Computed values

[B2GP-PLYP-D3(BJ)//ωB97X-D3(BJ)] H⁻ production by DEA to gas-phase TaHF with TaF as the neutral fragment (remark: not checked against measurements; a ground state's spin is unsure; spin-contaminated): Eth (thermochemical, 0 K) = 2.23 eV
[PBEsol + Boltzmann transport with a constant relaxation time] YPd2Ga (space group Pnma, orthorhombic), r2SCAN-relaxed structure, c < b < a (remark: the same calculation in r2SCAN missed its lab check on Hall coefficients for a constant mean free path): normal Hall coefficient at 295 K (low field along a, negative for n-type conduction) = 1.40 ×10⁻¹⁰ m³/C, low-field Hall coefficient R0 for H ∥ b at T = 295 K = 2.49 ×10⁻¹⁰ m³/C, RH (ordinary, B → 0, B ∥ c, T = 295 K, negative if electron-like) = 2.17 ×10⁻¹⁰ m³/C, direction-averaged ordinary low-field Hall coefficient RH at 295 K (negative for electrons) = 2.02 ×10⁻¹⁰ m³/C
[rev-vdW-DF2] CH3O adsorbed on Al/Sc-terminated Al3Sc(111), surface cell area 1.16 nm² (remark: not checked against measurements): mean energy of formation per adspecies at a surface density of 0.9 nm⁻², relative to CH4(g), H2O(g) and H2(g) = -0.58 eV, mean energy of formation per adspecies at a surface density of 3.4 nm⁻², relative to CH4(g), H2O(g) and H2(g) = -0.49 eV, mean energy of formation per adspecies at a surface density of 5.2 nm⁻², relative to CH4(g), H2O(g) and H2(g) = -0.43 eV, mean energy of formation per adspecies at a surface density of 6.9 nm⁻², relative to CH4(g), H2O(g) and H2(g) = -0.34 eV, mean energy of formation per adspecies at a surface density of 8.6 nm⁻², relative to CH4(g), H2O(g) and H2(g) = -0.24 eV, mean energy of formation per adspecies at a surface density of 10.3 nm⁻², relative to CH4(g), H2O(g) and H2(g) = -0.10 eV
[B3LYP-D4/C-PCM] aqueous cleavage of the Sn-O bond of Sn(OH)3-OSn(OH)2CH3 (a cluster model of a tin-oxo resist) by F⁻, microsolvated by 3 extra waters, 1 mol/L etchant, metal binds the entering ligand first (remark: this method missed its lab check; the metal has fewer neighbors than in many solids, so may react far more easily than its film; the metal may hold too few waters; ωB97M-V's barriers on metals are below measured ones; forms with a further bridge, which can be much lower, were left out): Gibbs free energy at 25 °C of the upper point relative to the lower point (points taken from the ωB97M-V barrier) = 40.3 kJ/mol
[r²SCAN molecular dynamics] a-Si3N4 with F and NH (rearranged structure), one impact of a neutral 25 eV Ar atom, incident along the normal, aimed at a point 0.1 Å from the highest Si atom, on a line that passes 0.69 Å from F 0.6 Å above the top and 0.10 Å from Si 0.8 Å below the top, slab at 0 K, depths below the host's highest atom, negative above it (remark: one trajectory, not a mean; a learned potential made the glass): substrate kinetic energy Ek at 64.7 fs = 7.23 eV, substrate kinetic energy Ek at 102.2 fs = 5.50 eV, substrate kinetic energy Ek at 118.7 fs = 7.05 eV, substrate kinetic energy Ek at 135.2 fs = 7.02 eV, substrate kinetic energy Ek at 167.8 fs = 6.70 eV, substrate kinetic energy Ek at 209.2 fs = 7.10 eV
[PBE0-D3(BJ)] gas-phase reaction Ni(CH2CHCH2)Cp → Ni + cyclo[CH(CH2CHCH2)CHCHCHCH] (remark: the same calculation in ωB97M-V missed its lab check on main-group barriers; the saddle lies below the separated products; the products need a change of spin): Eyring activation enthalpy at 298 K (single step) = 184.4 kJ/mol, ΔS‡(298 K, 1 bar), single step = -13 J/(mol K)
[rev-vdW-DF2] formation of AlH* and Me-amd* from AlH(Me-amd)* on the RhAl(110) surface terminated by aluminum and rhodium, Me-amd: N,N'-dimethylacetamidinate (remark: this method puts whole depositions too far uphill): reaction energy with each species adsorbed separately = 0.96 eV
[DFT (LDA)] cerium-doped Hf0.5Zr0.5O2 in the polar Pca2_1 phase, Ce on 6.25% of cation sites, fully relaxed, single Hf15Zr15Ce2O64 SQS (remark: not checked against measurements): bulk modulus K (VRH) = 229 GPa, shear modulus (Voigt–Reuss–Hill average) = 110 GPa
[ωB97M-V//ωB97X-D3(BJ)] gas-phase dissociation SnCl3(OPh)⁻ → SnCl3 + OPh⁻ (remark: not checked against measurements): ΔE_diss(0 K) = 2.57 eV
[PBEsol ΔSCF on r²SCAN+rVV10 geometries] bare CoSi2(111), ending in a Si-Co-Si trilayer, C atom (bonded to 3 H and Si; one of 2 alike) of intact adsorbed SiMe2(NMe2)2, coverage 0.91 per nm² (remark: its lab check passed, but had no case like this; the hole is probably overscreened in this small cell): C 1s BE (vs. EF, one-point calibration to experiment) = 284.95 eV
[transition-state theory on rev-vdW-DF2//r²SCAN+rVV10] α-cristobalite SiO2(101) with 4.9 F per nm², etch step (*O)3SiF + CHF3(g) → (*O)2SiF2 + *OCHF2 (CHF3 breaking the Si-O back bond), 1.63 nm² cell (remark: r2SCAN+rVV10 missed its lab check on barriers): decadic logarithm of the barrier-crossing frequency per vacant site in s⁻¹ from the gas at 1 Torr and 25 °C = -40.3, decadic logarithm of the barrier-crossing frequency per vacant site in s⁻¹ from the gas at 1 Torr and 250 °C = -22.2, decadic logarithm of the barrier-crossing frequency per vacant site in s⁻¹ from the gas at 1 Torr and 600 °C = -12.3, log10 of the rate constant in s⁻¹ for passage from the adsorbed state through the TS at 25 °C = -33.0, log10 of the rate constant in s⁻¹ for passage from the adsorbed state through the TS at 250 °C = -13.8
[LDA on r²SCAN+rVV10 geometries] wurtzite Zn0.67Mg0.33O(0001) film sandwiched between N-terminated TiN(111) electrodes under short-circuit conditions, 8 cation layers thick, ordered alloy with minority cations in zigzag chains, rock-salt TiN strained to match the film, abrupt interfaces, single domain (remark: the same calculation in r2SCAN+rVV10 missed its lab check; the electrode is strained by up to 6.1%; an electrode reconstructed; a band edge is near the Fermi level in r2SCAN+rVV10, so carriers may spill into the film; includes any change in the interface's bonding): change in electron Schottky barrier height on polarization reversal (P away from minus toward the electrode) = -0.67 eV
[harmonic transition-state theory on RPBE//rev-vdW-DF2] elementary step MoOCl4* → MoCl4* + O* on H-covered Mo(110) with 10.7 preadsorbed H atoms per nm², surface cell area 1.12 nm² (remark: the layer rearranges into a higher form than its reference, and a lower one may exist; no saddle, as the path falls straight to the products; may be too fast, as any rise to the separated fragments isn't counted): log₁₀ of the reaction probability per gas-surface collision at 300 °C, without blocking by the layer = 0.0
[HSE06 + Boltzmann transport with a constant mean free path] Zr6CuBi2 (space group P-62m, hexagonal), r2SCAN lattice parameters and atomic positions (remark: the same calculation in r2SCAN missed its lab check; so anisotropic that a polycrystal's value can lie far from the mean): Hall carrier density at 295 K from the absolute value of the average Hall coefficient = 0.567 ×10²² cm⁻³, Hall mobility per nm of mean free path at 295 K = 5.71 cm² V⁻¹ s⁻¹
[DFT (r2SCAN)] Ga-doped Ag Σ5 (310)[001] symmetric tilt grain boundary (fcc), energetically preferred interstitial position, 1.07 nm² of boundary area per solute atom (remark: this method missed its lab check): E_seg relative to a substitutional site in bulk Ag (negative if bound) = -0.22 eV
[hybrid DFT (HSE06)] nitrogen incorporated in place of oxygen in an amorphous oxide of In, Ga and Zn in the atomic ratio 4:1:1, O site originally coordinated by Ga (1.98 Å) and three In (2.11, 2.23 and 2.43 Å) (remark: a learned potential made the glass; not checked against measurements, and a related check on crystals missed; one site in one model): transition level ε(-/+) measured from the VBM = 1.74 eV
[PBE0-D3(BJ)//ωB97X-D3(BJ)] gas-phase dissociative ionization e⁻ + Hacac → acac⁺ (rearranged) + H + 2 e⁻, parent molecule: acetylacetone (enol), acac: the neutral radical of the acetylacetonato ligand: Eth (thermochemical, 0 K) = 12.37 eV
[r²SCAN+rVV10] shorted FeCAP made of (001)-oriented Pca21 ZrO2 and (0001)-oriented, boron-terminated ZrB2 electrodes, 8 cation planes thick, AlB2-type ZrB2 strained to fit the film, abrupt single-domain model, polarization counted from cubic fluorite, at the interface that the polarization points toward (remark: not checked against measurements; the film reconstructed here): density of atomic contacts across the interface between film-side O and electrode-side B = 6.3 per nm², length of the shortest contact between oxygen in the film and boron in the electrode = 1.47 Å, ⟨d⟩ of O(film)–B(electrode) contacts = 1.51 Å, density of atomic contacts across the interface between film-side Zr and electrode-side B = 27.5 per nm², length of the shortest contact between zirconium in the film and boron in the electrode = 2.45 Å, ⟨d⟩ of Zr(film)–B(electrode) contacts = 2.68 Å
[ωB97M-V//ωB97X-D3(BJ)] gas-phase dissociative electron attachment e⁻ + S(OH)(OiPr) → S(OiPr) + OH⁻ (remark: not checked against measurements): Eth (thermochemical, 0 K) = 1.41 eV
[B2GP-PLYP-D3(BJ)//ωB97X-D3(BJ)] the gas-phase dissociation Si(OMe)2(OiPr) → Si(OMe)(OiPr) + OCH3 (remark: not checked against measurements): bond dissociation energy D_0 = 2.85 eV
[r²SCAN ΔSCF on r²SCAN+rVV10 geometries] bare RuAl(110), surface Ru atom (bonded to H, 6 Al and 4 Ru, and to As of the adsorbate; 0.1 Å above the adsorbate-free surface's top heavy atom; one of 2 alike) beside reacted AsH3 (split into AsH (on Al and Ru) and 2 × H (on Ru)), coverage 1.00 per nm² (remark: its lab check passed, but had no case like this; its calibration, in a metal, may not carry over; other products may be lower): Ru 3d5/2 BE (vs. EF, one-point calibration to experiment) = 279.02 eV
[r²SCAN+rVV10] trisilylamine adsorbed on TiN(111), with a full layer of NH in the places of the next N, adsorbed without dissociation, 1.08/nm² (remark: an idealized termination): d_min(Si_ads···H_surf), nonbonded = 3.05 Å
[r²SCAN ΔSCF on r²SCAN+rVV10 geometries] dimerized Si(100) (2×1) with a monolayer of H, one on each dimer atom, surface Si atom (bonded to 2 H and 2 Si; 0.1 Å above the adsorbate-free surface's top heavy atom) beside reacted SF6 (split into F4S (with no bond to the surface) and 2 × F (on Si)), adsorbate coverage of 0.85 per nm² (remark: its lab check passed, but had no case like this; other products may be lower): Si 2p3/2 XPS binding energy referred to the vacuum level of the surface before adsorption and calibrated to a single measured peak = 104.20 eV, XPS chemical shift of Si 2p3/2 from the substrate component = 0.35 eV, initial-state contribution to the Si 2p3/2 core-level shift relative to the substrate peak = -0.20 eV, core-hole screening contribution to the Si 2p3/2 BE shift relative to the substrate signal = 0.55 eV
[DFT (r2SCAN)] amorphous InGaZnO4 generated with a cooling rate of 3 K/ps, O atom (bonded to 1 In and 3 Zn; 3.86 Å from the defect) at interstitial H (charge -1; as H on metal; nearest metals In at 1.9 Å, Zn at 1.9 Å, Zn at 2.5 Å, In at 3.2 Å and In at 3.3 Å) (remark: such values missed their lab check; a learned potential made the glass; usually not the lowest form at this charge; includes a lasting rearrangement of the glass): ¹⁷O quadrupole coupling constant (C_Q) = -2.52 MHz, quadrupolar asymmetry parameter ηQ = 0.45
[harmonic transition-state theory on r²SCAN+rVV10//rev-vdW-DF2] Rh(C2H5)(CO)2* → Rh(CO)2* + C2H5* on Rh(111) (remark: the same calculation in rev-vdW-DF2 missed its lab check on barriers; the slab's lower magnetic state isn't used): lg(k_fwd/s⁻¹) at 200 °C = 8.2, lg(k_fwd/s⁻¹) at 300 °C = 8.9, lg(k_fwd/s⁻¹) at 400 °C = 9.5, log10 of the reverse rate constant in s⁻¹ at 300 °C, per site at unit coverages = 9.3
[harmonic transition-state theory on RPBE//rev-vdW-DF2] *MoO2(NH2)Cl + *H → *MoO2(NH2) + *HCl over Mo/N-terminated β-phase Mo2N(001) (remark: probably too high; only an estimate, as no saddle converged): log10 of the forward rate constant in s⁻¹ at 200 °C, per site at unit coverages = -9.4, log10 of the forward rate constant in s⁻¹ at 300 °C, per site at unit coverages = -5.1, log10 of the forward rate constant in s⁻¹ at 400 °C, per site at unit coverages = -2.1, log10 of the reverse rate constant in s⁻¹ at 300 °C, per site at unit coverages = 13.0
[r²SCAN+rVV10] ZrF4 (β polymorph), (100) surface, reaction Zr* + 4 F* + 2 Al(CH3)3(g) → Zr vacancy + ZrF2(CH3)2(g) + 2 AlF(CH3)2(g) at a top Zr atom (originally bonded to 6 F), 1.54 nm² surface cell (remark: this method missed its lab check on which materials etch): overall ΔE per removed atom = 3.98 eV
[r²SCAN-D4//ωB97X-D3(BJ)] the gas-phase abstraction NbBr5 + H → NbBr4 + HBr (remark: the same calculation in ωB97M-V missed its lab check on transition metals' reaction enthalpies): ΔrH(298 K) = -132.4 kJ/mol
[ωB97M-V//ωB97X-D3(BJ)] the gas-phase dissociative electron attachment e⁻ + AsH2(OMe) → AsH(OMe) + H⁻ (remark: not checked against measurements): Eth (thermochemical, 0 K) = 2.18 eV
[r²SCAN+rVV10] a Ge dangling bond (backed by three O) near the interface of GeO2 on Ge(001), 3.7 Å into the amorphous GeO2 from interface 2, total charge 0, reaction: Ge• + H2 → Ge-H + H (remark: one path at one site in one model; not checked against measurements): relative energy of the initial state (zero: separated neutral dangling bond and H2 gas molecule) = -0.14 eV, energy of the transition state with respect to the neutral dangling bond plus free H2 = 1.06 eV, FS energy referenced to the separated reactants, neutral dangling bond and gas-phase H2 = 0.94 eV, reaction energy for infinitely separated reactants and products = 1.11 eV
[rev-vdW-DF2] cleavage of cyclo[CH(SiCl)CHCHCHCH]* to give C5H5* and SiCl* over Si-terminated PtSi(011) (unit cell with b < a < c) (remark: this method missed its lab check): intrinsic activation energy of the surface step, from the adsorbed reactant = 0.73 eV
[r²SCAN+rVV10] otherwise clean Si(001)-2×1, reaction F* + H* → HF(g) (recombinative desorption) at the two atoms of one dimer (Si-F and Ge-H), 2.36 nm² cell (remark: not checked against measurements): E(separated products) − E(initial state) = 2.66 eV, reaction energy (to the adsorbed products, before desorption) = 2.33 eV, energy cost of releasing the product molecule from the surface into the gas phase = 0.33 eV